[PBEsol] Cr2Ru2Ge (R-3m): calculated band-gap energy = 0.00 eV